## amorphous InGaZnO4 with a low mass density of 4.75 g cm⁻³, Ga atom (bonded to 4 O at 1.81 to 1.90 Å), defect-free, quenched sample 4
DFT (r2SCAN) results
remark: such values missed their lab check; a learned potential made the glass
⁷¹Ga QCC (C_Q): 15.9 MHz
ηQ: 0.53